Calculated properties

Crystal, Symmetry, System, Method, Remark, Result
sinoite (Si2N2O), -, "manganese on the silicon site, charge -1, spin 2, about C1 symmetry, nucleus: Si with 1 O at 1.64 Å and 3 N at 1.68 to 1.74 Å, 3.16 Å from the atom with the most spin", DFT-HSE06, -, local spin population from Voronoi analysis 0.010 electrons; l = 0 projected spin population in the atom's PAW sphere 0.002 electrons; p-orbital spin population in the atom's PAW sphere 0.004 electrons; atomic d spin population ρd (PAW sphere) 0.003 electrons
monoclinic HfO2, -, "tantalum–indium complex (Ta_Hf–In_Hf), charge +1, spin 1/2, about C1 symmetry, nucleus: Hf with 7 O at 2.03 to 2.20 Å, 2.14 Å from the atom with the most spin", PBEsol on HSE06 geometries, -, local spin population from Voronoi analysis -0.011 electrons
hexagonal La2O3, P-3m1, "Sc on La's site, charge +1, spin 1/2, about Cs symmetry, nucleus: Sc with 4 O at 1.99 to 2.02 Å, part of the defect, 3.15 Å from the atom with the most spin", r2SCAN on HSE06 geometries, -, local spin population from Voronoi analysis -0.011 electrons
cubic InP, F-43m, "manganese on the indium site, charge -1, spin 5/2, about Td symmetry, nucleus: In with 4 P at 2.54 to 2.57 Å, 4.14 Å from the atom with the most spin, mean of 12 alike", DFT-HSE06, -, local spin population from Voronoi analysis 0.011 electrons; l = 0 projected spin population in the atom's PAW sphere 0.004 electrons; p-orbital spin population in the atom's PAW sphere 0.006 electrons; atomic d spin population ρd (PAW sphere) 0.002 electrons
rutile SnO2, P42/mnm, "N on O's site next to N on O's site, charge 0, spin 1, about C2h symmetry, nucleus: Sn with 6 O at 2.06 to 2.07 Å, 3.79 Å from the atom with the most spin, mean of 4 alike", DFT-HSE06, -, local spin population from Voronoi analysis 0.000 electrons
4H-SiC, P63mc, "chlorine–carbon complex (Cl_C–C_Si), 4H polytype, charge +2, spin 1/2, on the hexagonal site of Si and the quasi-cubic site of C, about Cs symmetry, nucleus: Si with 4 C at 1.88 to 1.94 Å, 3.06 Å from the atom with the most spin, mean of 2 alike", DFT-HSE06, -, local spin population from Voronoi analysis 0.019 electrons; l = 0 projected spin population in the atom's PAW sphere 0.003 electrons; p-orbital spin population in the atom's PAW sphere 0.004 electrons; atomic d spin population ρd (PAW sphere) 0.002 electrons
Si-I, -, "zinc–tellurium complex (Zn_Si–Te_Si), charge +1, spin 1/2, about Cs symmetry, nucleus: Zn with 3 Si at 2.32 to 2.39 Å and 1 Te at 2.69 Å, part of the defect, 2.39 Å from the atom with the most spin", DD-PBE0 on HSE06 geometries, probably depends on the cell's size, local spin population from Voronoi analysis 0.090 electrons
HfSiO4, I41/amd, "vacancy–titanium complex (V_Si–Ti_Hf), charge -1, spin 1/2, about C2v symmetry, nucleus: Hf with 8 O at 2.12 to 2.18 Å, 2.14 Å from the atom with the most spin", PBEsol on HSE06 geometries, -, local spin population from Voronoi analysis -0.014 electrons
monoclinic ZrO2, P21/c, "silicon–niobium complex (Si_Zr–Nb_Zr), charge 0, spin 1/2, about C1 symmetry, nucleus: Si with 4 O at 1.64 to 1.72 Å, part of the defect, 3.8 Å from the atom with the most spin", DD-PBE0 on HSE06 geometries, -, local spin population from Voronoi analysis 0.001 electrons
corundum (Al2O3), -, "zinc–fluorine complex (Zn_Al–F_O), charge -1, spin 1/2, about C1 symmetry, nucleus: F with 2 Al at 1.75 to 2.10 Å and 1 Zn at 2.06 Å, part of the defect, 2.06 Å from the atom with the most spin", DFT-HSE06, this charge is never the stable one, local spin population from Voronoi analysis 0.153 electrons; l = 0 projected spin population in the atom's PAW sphere 0.018 electrons; p-orbital spin population in the atom's PAW sphere 0.057 electrons
cubic diamond (C), -, "substitutional palladium impurity, charge -2, spin 1, about C3v symmetry, nucleus: C with 4 C at 1.54 to 1.57 Å, 2.91 Å from the atom with the most spin, mean of 6 alike", r2SCAN on HSE06 geometries, -, local spin population from Voronoi analysis 0.012 electrons
zinc-blende Si0.5Ge0.5, -, "zinc on the silicon site, an ordered alloy, charge 0, spin 1, about C3v symmetry, nucleus: Zn with 4 Ge at 2.37 to 2.46 Å, part of the defect, 2.46 Å from the atom with the most spin", r2SCAN on HSE06 geometries, probably depends on the cell's size, local spin population from Voronoi analysis 0.133 electrons
rutile GeO2, P42/mnm, "platinum on the germanium site, charge +1, spin 1/2, about D2h symmetry, nucleus: Ge with 6 O at 1.85 to 1.92 Å, 2.94 Å from the atom with the most spin, mean of 2 alike", r2SCAN on HSE06 geometries, -, local spin population from Voronoi analysis -0.002 electrons
cubic Y2O3, -, "hydrogen–hydrogen complex (H_i–H_i), charge -1, spin 1/2, about C3 symmetry, nucleus: Y with 6 O at 2.26 to 2.32 Å and 1 H at 2.46 Å, 2.46 Å from the atom with the most spin, mean of 3 alike", DD-PBE0 on HSE06 geometries, this charge is never the stable one, local spin population from Voronoi analysis -0.003 electrons
wurtzite AlN, P63mc, "antimony on the nitrogen site, charge -1, spin 1/2, about Cs symmetry, nucleus: Sb with 4 Al at 2.36 to 2.41 Å, part of the defect, 2.41 Å from the atom with the most spin", r2SCAN on HSE06 geometries, -, local spin population from Voronoi analysis -0.001 electrons
diamond-cubic Ge, Fd-3m, "Pt on Ge's site, at the measured lattice, charge -1, spin 1/2, about Cs symmetry, nucleus: Ge with 4 Ge at 2.45 Å, 6.26 Å from the atom with the most spin, mean of 2 alike", r2SCAN on HSE06 geometries, sensitive to the k-mesh, local spin population from Voronoi analysis 0.013 electrons